Computed values

pristine Ni(111), ordered monolayer of the phosphonic acid C11H26NO3P (R-PO(OH)2 → RPO3H* + ½ H2, R = 11-aminoundecyl), 4.81 molecules per nm², 1 per cell | r²SCAN+rVV10 on rev-vdW-DF2 geometries (remark: not checked against measurements; uncertain by about 0.2 μB) | change in the ferromagnetic slab's spin moment on coating: 0.1 μB per molecule